{"formula": "monoclinic As2BaHfO8", "sg": "C2/m, #12", "case": "at 8 GPa", "xc": "HSEsol", "calculated E_g [eV]": 5.89}
{"formula": "rhombohedral aluminium monotelluride (AlTe)", "sg": "R3m, #160", "xc": "r²SCAN+rVV10", "average volume per atom [A^3/atom]": 31.4}
{"formula": "RbNaMgO2", "sg": "C2/c", "case": "at 10 GPa", "xc": "HSE12", "calculated E_g [eV]": 5.55}
{"formula": "tetragonal AgKSe", "sg": "P4/nmm, #129", "case": "applied [001]–[110] shear of +1.8%", "xc": "vdW-DF-cx", "calculated lowest direct bandgap [eV]": 0.455}
{"formula": "orthorhombic strontium dioxide (SrO2)", "sg": "Cmcm, #63", "case": "[001] axis strained uniaxially by +0.75%", "xc": "DFT-r2SCAN", "distance from oxygen to the furthest atom in its first coordination sphere [Å]": 1.496, "mean lateral strain ε_lat [%]": -0.188}
{"formula": "rhombohedral Al2Ga2P3Sb", "sg": "R3m, #160", "case": "applied [0001]–[1-100] shear of +4.5%", "xc": "DFT-HSE06", "nearest-neighbor distance averaged over all atoms [Å]": 2.395, "minimum first-shell distance around Al [Å]": 2.368, "distance from aluminum to the furthest atom in its first coordination sphere [Å]": 2.559}
{"formula": "tetragonal BaO2", "sg": "I4/mmm", "xc": "optPBE-vdW", "formation energy per atom [eV per atom]": -2.18, "observed": "formation enthalpy = -634.3 kJ/mol (single crystal, 298 K)"}
{"formula": "A15 Mo3Sn", "sg": "Pm-3n", "case": "-2% biaxial strain in the (001) plane", "xc": "HISS", "calculated E_g [eV]": 0.00}